Simulation summary

formula & space group & system & method & result \\
\hline
Ca8Gd15AgO32 & C2/m & - & r2SCAN meta-GGA & compression modulus 111 GPa \\
GeO$_{6}$Sn$_{2}$ & P321 & - & HSE06 hybrid DFT & theoretical minimum direct energy gap 3.37 eV; theoretical E$_{g}$ (with SOC) 3.37 eV \\
HfI$_{6}$In$_{2}$ & P2$_{1}$/c & - & r2SCAN+rVV10 & compression modulus 15 GPa \\
HfNb2C2 & R-3m & neutral C vacancy & r2SCAN meta-GGA & net magnetic moment of the vacancy supercell relative to the pristine supercell 0.00 μ_B \\
O$_{9}$Ta$_{2}$Zn$_{4}$ & P-3c1 & carriers: electrons & HSE06 hybrid DFT & HSE06 electron effective mass along the lightest direction 0.45 m0; maximum eigenvalue of the electron effective mass tensor at the HSE06 level 0.80 m0; assured electron density-of-states effective mass (HSE06) 0.53 m0; electron complexity factor (HSE06) 1; assured n-type complexity factor calculated with the HSE06 hybrid functional 1; minimum vertical separation between the two lowest conduction bands near the CBM (HSE06) 0.27 eV \\
Bi$_{4}$CsGaTa$_{9}$W$_{4}$ & Pmmm & - & r2SCAN meta-GGA & compression modulus 69 GPa \\
In$_{17}$N$_{12}$ & R3m & - & r2SCAN+rVV10, with faces that a learned potential relaxed and DFT didn't & nanoparticle formation energy ΔE$_{f}$ at a size of 5 nm, using slab models relaxed only with a machine-learned interatomic potential 0.044 eV/atom \\
Al$_{5}$SiTi$_{2}$ & P-4m2 & - & r2SCAN with the RPA's correction & mean formation energy of a set of vacancies (RPA-corrected) 1.56 eV \\